Relaxed structures from a DFT study of the reaction O-SiH2(NEt2)* + O3 → O-SiH2(NEtCHMe-OOOH)* (oxidant's insertion; following O-H* + SiH2(NEt2)2 → O-SiH2(NEt2)* + HNEt2; the grafted Si is bonded to one O of the surface) on α-cristobalite SiO2(101) with 4.9 single silanols per nm²

They can include metastable forms and reference structures, such as a clean host or a free molecule. Learned potentials proposed many of the starting structures, and made any amorphous part.

A slab (C4H27NO67Si33), relaxed in r2SCAN+rVV10 with the first 40 atoms held:
132
Lattice="12.8567 0 0 -2.0524 12.6918 0 0 0 27.5" pbc="T T F"
H 7.08 2.814 6
H 3.353 5.987 6
H -0.375 9.16 6
H 8.755 12.333 6
H 1.73 0.184 6.474
H 10.859 3.357 6.474
H 7.132 6.53 6.474
H 3.405 9.703 6.474
O 5.86 1.102 7.332
O 2.133 4.275 7.332
O 11.262 7.448 7.332
O 7.535 10.621 7.332
Si 6.589 2.542 7.355
Si 2.862 5.715 7.355
Si -0.866 8.888 7.355
Si 8.264 12.061 7.355
Si 2.254 0.294 7.843
O 9.266 0.518 7.774
Si 11.383 3.467 7.843
O 5.539 3.691 7.774
Si 7.656 6.64 7.843
O 1.812 6.864 7.774
Si 3.929 9.813 7.843
O 10.942 10.037 7.774
O 0 2.816 7.898
O 9.129 5.989 7.898
O 5.402 9.162 7.898
O 1.675 12.335 7.898
Si 5.232 0.017 8.345
O 2.383 1.84 8.29
Si 1.505 3.19 8.345
O 11.512 5.013 8.29
Si 10.634 6.363 8.345
O 7.785 8.186 8.29
Si 6.907 9.536 8.345
O 4.058 11.358 8.29
O 7.806 2.577 8.414
O 4.078 5.75 8.414
O 0.351 8.923 8.414
O 9.48 12.096 8.414
Si 9.103 1.721 8.846
Si 5.38 4.891 8.849
O 10.409 2.672 8.865
O 6.679 5.851 8.863
Si 1.651 8.064 8.855
O 2.953 9.019 8.864
Si 10.776 11.239 8.853
O -0.773 12.189 8.866
O 5.252 0.659 9.825
O 1.543 3.804 9.836
O 10.676 7.011 9.82
O 6.922 10.168 9.831
O 8.882 1.15 10.339
O 5.209 4.294 10.338
O 1.467 7.487 10.355
O 10.543 10.685 10.352
O 9.24 5.319 11.209
O 1.803 11.661 11.24
Si 4.611 0.402 11.283
O 0.114 2.137 11.282
Si 0.912 3.547 11.295
Si 10.016 6.739 11.261
O 5.472 8.532 11.285
Si 6.275 9.936 11.287
O 3.586 1.593 11.648
O -0.112 4.756 11.623
O 8.987 7.932 11.61
O 5.282 11.156 11.639
Si 9.425 1.351 11.848
Si 5.705 4.52 11.862
Si 1.942 7.69 11.892
Si 11.062 10.843 11.877
O 10.883 0.686 12.003
O -0.321 10.208 12.012
O 7.18 3.908 12.109
O 3.415 7.077 12.141
O 9.575 2.911 12.238
O 5.821 6.093 12.202
Si 8.726 4.281 12.349
O 2.043 9.251 12.285
Si 1.205 10.635 12.344
O -1.671 12.391 12.333
O 5.793 0.435 12.388
Si 12.403 1.084 12.375
O 2.069 3.563 12.421
O 11.174 6.742 12.391
Si 4.964 7.447 12.382
O 7.454 9.937 12.397
O 8.393 0.602 12.841
Si 3.415 2.733 12.796
O 4.661 3.763 12.825
Si -0.359 5.884 12.755
O 0.9 6.896 12.847
Si 8.761 9.056 12.754
O 10.043 10.038 12.847
Si 5.069 12.301 12.76
O 12.524 1.801 13.83
O 8.951 4.97 13.813
O 1.376 11.388 13.761
O 5.173 8.041 13.885
H 9.86 4.935 14.145
O -0.703 5.163 14.177
H 6.093 8.157 14.158
O 8.408 8.331 14.171
O 4.856 11.615 14.202
O 3.319 2.089 14.273
H -0.339 4.28 14.31
H 8.731 7.431 14.292
H 2.897 1.228 14.379
H 0.765 11.195 14.499
H 0.057 1.288 14.555
H 2.703 8.766 14.699
O 1.339 0.284 15.48
H 4.996 0.395 15.645
C 2.411 8.541 15.722
Si 5.125 11.128 15.71
H 2.379 7.457 15.841
H 6.039 9.974 15.757
H 1.412 8.936 15.905
O -0.148 10.896 15.953
O -0.926 11.923 16.216
N 3.647 10.554 16.49
H 1.629 11.084 16.473
H 5.637 12.253 16.517
H 4.389 8.614 16.558
C 4.837 0.189 16.706
C 3.436 9.124 16.697
H 3.936 0.724 17.002
C 2.595 11.401 16.955
H 5.673 0.597 17.276
H 3.107 8.968 17.73
H 2.402 11.179 18.016

A slab (C4H27NO67Si33), relaxed in r2SCAN+rVV10 with the first 40 atoms held:
132
Lattice="12.8567 0 0 -2.0524 12.6918 0 0 0 27.5" pbc="T T F"
H 7.08 2.814 6
H 3.353 5.987 6
H -0.375 9.16 6
H 8.755 12.333 6
H 1.73 0.184 6.474
H 10.859 3.357 6.474
H 7.132 6.53 6.474
H 3.405 9.703 6.474
O 5.86 1.102 7.332
O 2.133 4.275 7.332
O 11.262 7.448 7.332
O 7.535 10.621 7.332
Si 6.589 2.542 7.355
Si 2.862 5.715 7.355
Si -0.866 8.888 7.355
Si 8.264 12.061 7.355
Si 2.254 0.294 7.843
O 9.266 0.518 7.774
Si 11.383 3.467 7.843
O 5.539 3.691 7.774
Si 7.656 6.64 7.843
O 1.812 6.864 7.774
Si 3.929 9.813 7.843
O 10.942 10.037 7.774
O 0 2.816 7.898
O 9.129 5.989 7.898
O 5.402 9.162 7.898
O 1.675 12.335 7.898
Si 5.232 0.017 8.345
O 2.383 1.84 8.29
Si 1.505 3.19 8.345
O 11.512 5.013 8.29
Si 10.634 6.363 8.345
O 7.785 8.186 8.29
Si 6.907 9.536 8.345
O 4.058 11.358 8.29
O 7.806 2.577 8.414
O 4.078 5.75 8.414
O 0.351 8.923 8.414
O 9.48 12.096 8.414
Si 9.103 1.72 8.847
Si 5.38 4.891 8.849
O 10.409 2.671 8.865
O 6.679 5.851 8.863
Si 1.651 8.064 8.856
O 2.953 9.02 8.864
Si 10.776 11.239 8.852
O -0.773 12.188 8.867
O 5.25 0.661 9.824
O 1.544 3.801 9.838
O 10.677 7.011 9.821
O 6.923 10.171 9.829
O 8.881 1.151 10.34
O 5.208 4.294 10.337
O 1.474 7.488 10.358
O 10.537 10.685 10.352
O 9.244 5.315 11.208
O 1.796 11.665 11.235
Si 4.61 0.403 11.282
O 0.113 2.136 11.285
Si 0.914 3.545 11.298
Si 10.017 6.736 11.26
O 5.471 8.533 11.277
Si 6.274 9.937 11.284
O -0.109 4.756 11.625
O 8.985 7.927 11.608
O 5.279 11.154 11.637
O 3.586 1.595 11.65
Si 9.42 1.349 11.851
Si 5.703 4.523 11.861
Si 1.945 7.694 11.896
Si 11.056 10.842 11.876
O 10.879 0.686 12.005
O -0.327 10.206 12.006
O 7.178 3.911 12.108
O 9.57 2.909 12.245
O 5.821 6.096 12.198
O 3.418 7.088 12.156
Si 8.725 4.281 12.349
O 2.038 9.257 12.287
Si 1.197 10.639 12.338
O -1.677 12.389 12.335
O 5.791 0.431 12.385
Si 12.4 1.083 12.377
O 2.069 3.56 12.426
O 11.175 6.741 12.39
Si 4.97 7.453 12.383
O 7.453 9.935 12.392
O 8.389 0.597 12.844
Si 3.418 2.732 12.801
O 4.658 3.769 12.824
Si -0.357 5.885 12.756
O 0.901 6.899 12.847
Si 8.758 9.052 12.75
O 10.04 10.033 12.847
Si 5.065 12.295 12.761
O 12.518 1.799 13.832
O 8.949 4.976 13.811
O 1.364 11.398 13.752
O 5.204 8.052 13.88
H 9.856 4.94 14.144
H 6.131 8.164 14.135
O -0.7 5.167 14.179
O 8.4 8.324 14.166
O 4.854 11.598 14.199
O 3.327 2.089 14.277
H -0.334 4.285 14.314
H 8.715 7.42 14.281
H 2.955 1.205 14.381
H 0.786 11.19 14.511
H 0.055 1.292 14.557
H 2.45 8.966 14.736
O 1.365 0.285 15.477
H 2.38 7.516 15.746
C 2.377 8.607 15.761
Si 5.111 11.293 15.758
H 6.207 10.317 15.919
O -0.039 10.95 16.044
H 4.485 8.666 16.157
H 1.43 8.942 16.188
O -0.841 11.965 16.275
N 3.718 10.552 16.538
H 1.757 11.285 16.451
H 5.338 12.555 16.493
C 3.575 9.101 16.569
C 2.672 11.343 17.104
H 2.98 12.391 17.094
H 3.488 8.775 17.611
H 1.748 9.933 18.484
C 2.211 10.919 18.495
H 1.462 11.629 18.845
H 3.046 10.915 19.198

A slab (C4H27NO67Si33), relaxed in r2SCAN+rVV10 with the first 40 atoms held:
132
Lattice="12.8567 0 0 -2.0524 12.6918 0 0 0 27.5" pbc="T T F"
H 7.08 2.814 6
H 3.353 5.987 6
H -0.375 9.16 6
H 8.755 12.333 6
H 1.73 0.184 6.474
H 10.859 3.357 6.474
H 7.132 6.53 6.474
H 3.405 9.703 6.474
O 5.86 1.102 7.332
O 2.133 4.275 7.332
O 11.262 7.448 7.332
O 7.535 10.621 7.332
Si 6.589 2.542 7.355
Si 2.862 5.715 7.355
Si -0.866 8.888 7.355
Si 8.264 12.061 7.355
Si 2.254 0.294 7.843
O 9.266 0.518 7.774
Si 11.383 3.467 7.843
O 5.539 3.691 7.774
Si 7.656 6.64 7.843
O 1.812 6.864 7.774
Si 3.929 9.813 7.843
O 10.942 10.037 7.774
O 0 2.816 7.898
O 9.129 5.989 7.898
O 5.402 9.162 7.898
O 1.675 12.335 7.898
Si 5.232 0.017 8.345
O 2.383 1.84 8.29
Si 1.505 3.19 8.345
O 11.512 5.013 8.29
Si 10.634 6.363 8.345
O 7.785 8.186 8.29
Si 6.907 9.536 8.345
O 4.058 11.358 8.29
O 7.806 2.577 8.414
O 4.078 5.75 8.414
O 0.351 8.923 8.414
O 9.48 12.096 8.414
Si 9.103 1.721 8.845
Si 10.777 11.24 8.85
O 10.409 2.671 8.865
Si 5.378 4.889 8.851
O 6.678 5.849 8.864
Si 1.652 8.068 8.861
O 2.956 9.019 8.863
O -0.773 12.189 8.866
O 5.267 0.649 9.826
O 1.546 3.807 9.835
O 10.674 7.003 9.824
O 6.91 10.17 9.831
O 8.879 1.146 10.335
O 5.198 4.278 10.334
O 10.542 10.682 10.348
O 1.471 7.539 10.381
O 9.228 5.316 11.214
O 1.797 11.64 11.233
Si 4.61 0.379 11.269
O 0.106 2.136 11.258
Si 0.908 3.545 11.291
Si 10.013 6.732 11.264
O 5.498 8.506 11.288
Si 6.279 9.922 11.293
O 3.572 1.568 11.606
O -0.109 4.755 11.624
O 8.991 7.93 11.615
O 5.268 11.123 11.67
Si 9.414 1.346 11.847
Si 5.687 4.486 11.864
Si 1.943 7.713 11.925
Si 11.063 10.847 11.868
O 10.875 0.688 12.003
O -0.316 10.227 12.01
O 7.169 3.886 12.103
O 9.567 2.907 12.237
O 5.794 6.056 12.207
O 3.415 7.098 12.153
Si 8.712 4.273 12.349
O -1.674 12.398 12.324
O 5.775 0.418 12.391
Si 12.396 1.09 12.36
O 2.065 3.545 12.419
O 11.171 6.732 12.394
Si 4.975 7.431 12.389
O 2.035 9.264 12.387
O 7.468 9.939 12.389
Si 1.2 10.65 12.376
O 8.377 0.595 12.831
Si 3.395 2.683 12.774
O 4.65 3.705 12.822
Si -0.359 5.879 12.76
Si 8.769 9.058 12.755
O 10.051 10.042 12.843
Si 5.059 12.285 12.773
O 0.897 6.894 12.853
O 12.521 1.802 13.817
O 8.929 4.958 13.815
O 1.259 11.453 13.784
O 5.2 8.012 13.887
H 3.186 0.985 14.189
O 3.219 1.951 14.208
H 9.833 4.916 14.156
O -0.699 5.154 14.18
H 6.112 8.161 14.168
O 8.421 8.343 14.177
O 4.854 11.62 14.229
H -0.342 4.267 14.307
H 8.746 7.446 14.308
H 0.189 1.334 14.484
H 1.851 11.206 14.555
H 3.679 9.31 15.022
H 1.163 8.96 15.063
O -1.516 11.607 15.233
O -0.945 10.522 15.491
O -0.858 12.681 15.459
H 2.098 7.613 15.707
Si 4.238 11.954 15.698
H 5.834 0.666 15.8
C 1.823 8.655 15.876
C 3.083 9.501 15.916
N 2.828 10.957 15.968
H 5.301 11.653 16.687
H 1.257 8.704 16.808
H 3.703 9.193 16.771
H 0.954 10.97 16.904
H 1.82 12.486 16.956
C 1.945 11.405 17.06
C 2.443 11.07 18.462
H 2.52 9.993 18.615
H 3.423 11.51 18.656
H 1.745 11.461 19.203

A slab (C4H27NO67Si33), relaxed in r2SCAN+rVV10 with the first 40 atoms held:
132
Lattice="12.8567 0 0 -2.0524 12.6918 0 0 0 27.5" pbc="T T F"
H 7.08 2.814 6
H 3.353 5.987 6
H -0.375 9.16 6
H 8.755 12.333 6
H 1.73 0.184 6.474
H 10.859 3.357 6.474
H 7.132 6.53 6.474
H 3.405 9.703 6.474
O 5.86 1.102 7.332
O 2.133 4.275 7.332
O 11.262 7.448 7.332
O 7.535 10.621 7.332
Si 6.589 2.542 7.355
Si 2.862 5.715 7.355
Si -0.866 8.888 7.355
Si 8.264 12.061 7.355
Si 2.254 0.294 7.843
O 9.266 0.518 7.774
Si 11.383 3.467 7.843
O 5.539 3.691 7.774
Si 7.656 6.64 7.843
O 1.812 6.864 7.774
Si 3.929 9.813 7.843
O 10.942 10.037 7.774
O 0 2.816 7.898
O 9.129 5.989 7.898
O 5.402 9.162 7.898
O 1.675 12.335 7.898
Si 5.232 0.017 8.345
O 2.383 1.84 8.29
Si 1.505 3.19 8.345
O 11.512 5.013 8.29
Si 10.634 6.363 8.345
O 7.785 8.186 8.29
Si 6.907 9.536 8.345
O 4.058 11.358 8.29
O 7.806 2.577 8.414
O 4.078 5.75 8.414
O 0.351 8.923 8.414
O 9.48 12.096 8.414
Si 9.103 1.721 8.844
Si 10.775 11.239 8.85
O 10.409 2.672 8.865
Si 5.378 4.89 8.852
O 6.678 5.849 8.863
Si 1.651 8.067 8.86
O 2.955 9.019 8.863
O -0.774 12.188 8.867
O 5.271 0.646 9.828
O 1.547 3.807 9.836
O 10.675 7.005 9.823
O 6.91 10.169 9.831
O 8.882 1.146 10.334
O 5.201 4.285 10.338
O 10.532 10.677 10.345
O 1.47 7.532 10.377
O 9.228 5.32 11.215
O 1.788 11.647 11.233
Si 4.611 0.381 11.27
O 0.099 2.148 11.265
Si 0.911 3.55 11.293
Si 10.014 6.735 11.264
O 5.498 8.508 11.292
Si 6.281 9.924 11.294
O 3.579 1.575 11.603
O -0.1 4.766 11.625
O 8.993 7.934 11.615
O 5.273 11.127 11.67
Si 9.419 1.349 11.844
Si 5.691 4.493 11.868
Si 1.943 7.713 11.919
Si 11.059 10.846 11.863
O 10.877 0.685 12.005
O -0.322 10.216 11.99
O 7.171 3.892 12.106
O 3.415 7.096 12.149
O 9.572 2.91 12.231
O 5.796 6.062 12.219
Si 8.716 4.275 12.349
O -1.669 12.399 12.303
O 5.77 0.407 12.399
Si 12.4 1.089 12.358
O 2.069 3.546 12.42
O 11.172 6.735 12.395
Si 4.971 7.436 12.394
O 2.038 9.267 12.369
O 7.469 9.941 12.391
Si 1.189 10.645 12.363
O 8.376 0.605 12.827
Si 3.401 2.688 12.774
O 4.653 3.711 12.826
Si -0.356 5.887 12.762
Si 8.77 9.06 12.757
O 10.051 10.046 12.847
Si 5.065 12.287 12.774
O 0.897 6.905 12.856
O 12.548 1.789 13.816
O 8.936 4.957 13.816
O 1.228 11.417 13.789
O 5.182 8.026 13.892
H 3.144 0.987 14.167
O 3.244 1.947 14.207
H 9.84 4.915 14.155
O -0.697 5.163 14.182
H 6.093 8.173 14.177
O 8.423 8.347 14.18
O 4.88 11.626 14.236
H -0.318 4.288 14.324
H 8.751 7.45 14.314
H 0.083 1.245 14.517
H 1.903 11.188 14.491
H 1.301 8.909 14.98
O -1.351 11.457 15.188
H 3.798 9.281 15.264
Si 4.245 11.972 15.695
O -1.284 12.609 15.744
H 5.853 0.689 15.782
H 2.142 7.628 15.843
C 1.843 8.675 15.896
O -1.14 10.465 15.926
N 2.824 10.99 15.948
C 3.085 9.536 16.051
H 0.82 11.059 16.546
H 1.689 12.588 16.633
H 1.152 8.783 16.734
H 5.282 11.651 16.704
C 1.782 11.517 16.83
H 3.575 9.311 17.008
C 2.009 11.28 18.319
H 2.051 10.217 18.557
H 2.941 11.742 18.651
H 1.188 11.717 18.888

A slab (C4H27NO67Si33), relaxed in r2SCAN+rVV10 with the first 40 atoms held:
132
Lattice="12.8567 0 0 -2.0524 12.6918 0 0 0 27.5" pbc="T T F"
H 7.08 2.814 6
H 3.353 5.987 6
H -0.375 9.16 6
H 8.755 12.333 6
H 1.73 0.184 6.474
H 10.859 3.357 6.474
H 7.132 6.53 6.474
H 3.405 9.703 6.474
O 5.86 1.102 7.332
O 2.133 4.275 7.332
O 11.262 7.448 7.332
O 7.535 10.621 7.332
Si 6.589 2.542 7.355
Si 2.862 5.715 7.355
Si -0.866 8.888 7.355
Si 8.264 12.061 7.355
Si 2.254 0.294 7.843
O 9.266 0.518 7.774
Si 11.383 3.467 7.843
O 5.539 3.691 7.774
Si 7.656 6.64 7.843
O 1.812 6.864 7.774
Si 3.929 9.813 7.843
O 10.942 10.037 7.774
O 0 2.816 7.898
O 9.129 5.989 7.898
O 5.402 9.162 7.898
O 1.675 12.335 7.898
Si 5.232 0.017 8.345
O 2.383 1.84 8.29
Si 1.505 3.19 8.345
O 11.512 5.013 8.29
Si 10.634 6.363 8.345
O 7.785 8.186 8.29
Si 6.907 9.536 8.345
O 4.058 11.358 8.29
O 7.806 2.577 8.414
O 4.078 5.75 8.414
O 0.351 8.923 8.414
O 9.48 12.096 8.414
Si 9.104 1.72 8.848
Si 5.381 4.892 8.848
Si 10.774 11.238 8.846
O 10.409 2.672 8.865
O 6.679 5.851 8.863
Si 1.651 8.067 8.857
O 2.954 9.02 8.863
O -0.774 12.187 8.868
O 5.242 0.659 9.828
O 1.542 3.788 9.845
O 10.683 7.008 9.821
O 6.925 10.172 9.828
O 8.895 1.144 10.342
O 5.213 4.291 10.333
O 10.517 10.656 10.33
O 1.47 7.521 10.37
O 9.29 5.277 11.203
O 1.82 11.635 11.239
Si 4.619 0.382 11.289
O 0.135 2.114 11.31
Si 0.929 3.526 11.313
Si 10.037 6.711 11.263
O 5.517 8.5 11.275
Si 6.304 9.911 11.291
O 8.986 7.881 11.624
O 3.585 1.552 11.697
O -0.092 4.733 11.651
O 5.29 11.108 11.667
Si 11.07 10.791 11.839
Si 9.444 1.321 11.853
Si 5.73 4.506 11.853
Si 1.967 7.688 11.905
O -0.302 10.166 11.919
O 10.904 0.657 12.002
O 7.206 3.889 12.076
O 3.441 7.069 12.109
O 5.845 6.073 12.21
O 9.593 2.878 12.26
Si 8.75 4.253 12.344
Si 1.197 10.606 12.325
O -1.646 12.337 12.3
O 5.807 0.407 12.384
Si 12.43 1.033 12.379
O 2.094 3.545 12.432
O 11.201 6.732 12.386
Si 4.99 7.43 12.378
O 2.067 9.244 12.356
O 7.494 9.919 12.384
O 8.409 0.564 12.837
Si 3.441 2.723 12.82
O 4.693 3.741 12.813
Si -0.336 5.878 12.768
Si 8.781 9.019 12.759
O 10.083 9.979 12.831
Si 5.083 12.267 12.769
O 0.931 6.88 12.85
O 8.953 4.956 13.803
O 1.149 11.365 13.759
O -0.263 1.675 13.861
O 5.158 8.03 13.875
H 9.85 4.91 14.161
O -0.691 5.191 14.203
H 6.059 8.185 14.187
O 8.427 8.316 14.182
O 4.848 11.592 14.22
O 3.379 2.143 14.323
H 8.723 7.407 14.306
H -0.252 4.361 14.414
H 0.116 1.079 14.526
H 2.976 1.292 14.516
H 1.801 11.275 14.528
H -0.273 11.866 14.512
H 0.992 9.116 15.004
H 3.499 9.403 15.042
O -0.844 12.273 15.219
Si 4.236 11.972 15.678
H 5.981 0.723 15.781
H 1.852 7.777 15.76
C 1.603 8.834 15.861
C 2.895 9.634 15.922
N 2.72 11.117 15.938
O 2.189 0.037 16.111
H 5.227 11.547 16.696
H 0.99 8.957 16.754
H 3.486 9.319 16.792
O 0.555 11.557 16.921
H 4.251 0.047 17.126
C 1.964 11.669 17.074
C 2.263 11.029 18.422
H 1.903 10.003 18.468
H 3.34 11.029 18.599
H 1.774 11.602 19.207

A slab (C4H27NO67Si33), relaxed in r2SCAN+rVV10 with the first 40 atoms held:
132
Lattice="12.8567 0 0 -2.0524 12.6918 0 0 0 25" pbc="T T F"
H 7.08 2.814 6
H 3.353 5.987 6
H -0.375 9.16 6
H 8.755 12.333 6
H 1.73 0.184 6.474
H 10.859 3.357 6.474
H 7.132 6.53 6.474
H 3.405 9.703 6.474
O 5.86 1.102 7.332
O 2.133 4.275 7.332
O 11.262 7.448 7.332
O 7.535 10.621 7.332
Si 6.589 2.542 7.355
Si 2.862 5.715 7.355
Si -0.866 8.888 7.355
Si 8.264 12.061 7.355
Si 2.254 0.294 7.843
O 9.266 0.518 7.774
Si 11.383 3.467 7.843
O 5.539 3.691 7.774
Si 7.656 6.64 7.843
O 1.812 6.864 7.774
Si 3.929 9.813 7.843
O 10.942 10.037 7.774
O 0 2.816 7.898
O 9.129 5.989 7.898
O 5.402 9.162 7.898
O 1.675 12.335 7.898
Si 5.232 0.017 8.345
O 2.383 1.84 8.29
Si 1.505 3.19 8.345
O 11.512 5.013 8.29
Si 10.634 6.363 8.345
O 7.785 8.186 8.29
Si 6.907 9.536 8.345
O 4.058 11.358 8.29
O 7.806 2.577 8.414
O 4.078 5.75 8.414
O 0.351 8.923 8.414
O 9.48 12.096 8.414
Si 9.103 1.721 8.846
Si 5.38 4.891 8.849
O 10.409 2.671 8.865
O 6.679 5.851 8.863
Si 1.651 8.064 8.855
O 2.953 9.019 8.864
Si 10.776 11.239 8.853
O -0.773 12.189 8.866
O 5.25 0.659 9.826
O 1.545 3.804 9.836
O 10.676 7.011 9.82
O 6.923 10.168 9.831
O 8.881 1.15 10.338
O 5.21 4.294 10.337
O 1.467 7.487 10.355
O 10.543 10.685 10.353
O 9.241 5.318 11.209
O 1.804 11.66 11.241
Si 4.611 0.4 11.284
O 0.115 2.135 11.279
Si 0.913 3.545 11.295
Si 10.017 6.738 11.26
O 5.472 8.532 11.284
Si 6.276 9.935 11.287
O -0.111 4.754 11.623
O 8.987 7.93 11.61
O 5.282 11.154 11.64
O 3.586 1.591 11.653
Si 9.425 1.35 11.847
Si 5.706 4.52 11.861
Si 1.943 7.689 11.892
Si 11.062 10.843 11.877
O 10.882 0.684 11.999
O -0.321 10.208 12.014
O 7.181 3.908 12.108
O 3.416 7.076 12.139
O 9.576 2.91 12.237
O 5.822 6.093 12.201
Si 8.727 4.28 12.348
O 2.043 9.25 12.285
Si 1.205 10.633 12.345
O -1.673 12.391 12.334
O 5.794 0.433 12.388
Si 12.402 1.084 12.373
O 2.068 3.559 12.423
O 11.175 6.741 12.39
Si 4.965 7.446 12.381
O 7.454 9.935 12.397
O 8.394 0.601 12.841
Si 3.417 2.732 12.8
O 4.661 3.764 12.824
Si -0.358 5.883 12.755
O 0.901 6.894 12.847
Si 8.761 9.054 12.754
O 10.043 10.037 12.847
Si 5.071 12.3 12.76
O 12.518 1.804 13.826
O 8.953 4.97 13.812
O 1.378 11.383 13.763
O 5.172 8.04 13.884
H 9.861 4.934 14.144
O -0.702 5.162 14.177
H 6.092 8.154 14.158
O 8.408 8.329 14.171
O 4.859 11.615 14.202
O 3.328 2.097 14.28
H -0.341 4.277 14.308
H 8.73 7.429 14.291
H 2.887 1.247 14.402
H 0.763 11.202 14.501
H 0.051 1.294 14.553
H 2.724 8.773 14.7
O 1.347 0.306 15.464
H 5.017 0.417 15.65
C 2.414 8.559 15.72
Si 5.13 11.128 15.71
H 2.371 7.477 15.847
H 6.034 9.966 15.756
H 1.415 8.965 15.883
O -0.122 10.931 15.974
O -0.892 11.965 16.235
N 3.65 10.569 16.496
H 1.636 11.116 16.478
H 5.653 12.25 16.514
H 4.38 8.624 16.584
C 4.861 0.211 16.71
C 3.428 9.141 16.707
H 3.964 0.754 17.01
C 2.607 11.425 16.961
H 5.702 0.611 17.278
H 3.083 8.992 17.736
H 2.41 11.205 18.022

A slab (C4H27NO67Si33), relaxed in r2SCAN+rVV10 with the first 40 atoms held:
132
Lattice="12.8567 0 0 -2.0524 12.6918 0 0 0 25" pbc="T T F"
H 7.08 2.814 6
H 3.353 5.987 6
H -0.375 9.16 6
H 8.755 12.333 6
H 1.73 0.184 6.474
H 10.859 3.357 6.474
H 7.132 6.53 6.474
H 3.405 9.703 6.474
O 5.86 1.102 7.332
O 2.133 4.275 7.332
O 11.262 7.448 7.332
O 7.535 10.621 7.332
Si 6.589 2.542 7.355
Si 2.862 5.715 7.355
Si -0.866 8.888 7.355
Si 8.264 12.061 7.355
Si 2.254 0.294 7.843
O 9.266 0.518 7.774
Si 11.383 3.467 7.843
O 5.539 3.691 7.774
Si 7.656 6.64 7.843
O 1.812 6.864 7.774
Si 3.929 9.813 7.843
O 10.942 10.037 7.774
O 0 2.816 7.898
O 9.129 5.989 7.898
O 5.402 9.162 7.898
O 1.675 12.335 7.898
Si 5.232 0.017 8.345
O 2.383 1.84 8.29
Si 1.505 3.19 8.345
O 11.512 5.013 8.29
Si 10.634 6.363 8.345
O 7.785 8.186 8.29
Si 6.907 9.536 8.345
O 4.058 11.358 8.29
O 7.806 2.577 8.414
O 4.078 5.75 8.414
O 0.351 8.923 8.414
O 9.48 12.096 8.414
Si 9.103 1.72 8.847
Si 5.38 4.891 8.849
O 10.409 2.671 8.865
O 6.679 5.851 8.863
Si 1.651 8.064 8.856
O 2.953 9.02 8.864
Si 10.776 11.239 8.852
O -0.773 12.188 8.867
O 5.251 0.661 9.824
O 1.544 3.801 9.838
O 10.677 7.011 9.82
O 6.923 10.17 9.829
O 8.881 1.151 10.34
O 5.208 4.295 10.337
O 1.474 7.489 10.358
O 10.537 10.685 10.351
O 9.244 5.315 11.208
O 1.796 11.664 11.236
Si 4.61 0.402 11.282
O 0.114 2.136 11.285
Si 0.914 3.545 11.298
Si 10.017 6.736 11.26
O 5.471 8.532 11.278
Si 6.274 9.936 11.284
O 3.587 1.594 11.65
O -0.109 4.755 11.625
O 8.985 7.927 11.608
O 5.279 11.154 11.637
Si 9.421 1.349 11.851
Si 5.703 4.523 11.862
Si 1.945 7.694 11.896
Si 11.056 10.841 11.876
O 10.879 0.686 12.005
O -0.327 10.206 12.005
O 7.178 3.911 12.108
O 9.57 2.909 12.244
O 5.82 6.095 12.199
O 3.418 7.088 12.156
Si 8.725 4.281 12.349
O 2.038 9.257 12.288
Si 1.197 10.638 12.338
O -1.677 12.389 12.335
O 5.791 0.431 12.385
Si 12.4 1.083 12.377
O 2.07 3.56 12.425
O 11.175 6.741 12.39
Si 4.97 7.453 12.383
O 7.454 9.935 12.393
O 8.39 0.597 12.844
Si 3.418 2.731 12.801
O 4.658 3.768 12.825
Si -0.357 5.885 12.756
O 0.901 6.898 12.847
Si 8.758 9.052 12.75
O 10.04 10.033 12.847
Si 5.065 12.295 12.761
O 12.518 1.799 13.832
O 8.949 4.976 13.811
O 1.362 11.398 13.752
O 5.202 8.052 13.88
H 9.856 4.94 14.144
H 6.129 8.164 14.136
O -0.701 5.167 14.18
O 8.4 8.324 14.166
O 4.855 11.599 14.199
O 3.325 2.087 14.276
H -0.334 4.285 14.315
H 8.716 7.421 14.281
H 2.96 1.2 14.377
H 0.782 11.189 14.509
H 0.057 1.292 14.557
H 2.45 8.956 14.741
O 1.364 0.282 15.477
H 2.377 7.511 15.756
C 2.375 8.601 15.767
Si 5.116 11.282 15.755
H 6.206 10.297 15.907
O -0.045 10.945 16.042
H 4.483 8.655 16.166
H 1.429 8.94 16.192
O -0.843 11.963 16.277
H 1.761 11.28 16.44
N 3.721 10.546 16.535
H 5.356 12.538 16.496
C 3.574 9.095 16.574
C 2.674 11.343 17.094
H 2.983 12.39 17.075
H 3.484 8.775 17.618
H 1.752 9.945 18.487
C 2.212 10.932 18.487
H 1.462 11.644 18.83
H 3.046 10.937 19.192
